Simulation summary

CuMoO4 (copper(II) molybdate) (space group Cmcm), (110) surface plane, 4.8 Å slab / HISS / electron affinity: 5.30 eV